Simulation summary

PBEsol predicts that Cs4MoS4 (P-43m, no. 215) has a net magnetic moment of 0.2 μB per atom.

r2SCAN+rVV10 predicts that Mo4Se3Te5 (Cm, no. 8) has a hole mass (harmonic mean over directions) of 1.508 m_e.

AM05 gives CN2Nb2V (P-3m1, no. 164) (on the lattice of TaNb2CN2) a net magnetic moment of 0.2 μB per atom.

r2SCAN gives FeGaSnZr6 (P-6, no. 174) (-3% biaxial strain in the (0001) plane) a lattice constant a of 7.708 Å, a lattice constant c of 3.533 Å, a density of 7.231 g/cm³, a mean distance to the nearest neighbour of 2.755 Å, a shortest distance from Sn to its first shell of neighbours of 2.997 Å and a longest distance from Sn to its first shell of neighbours of 3.533 Å.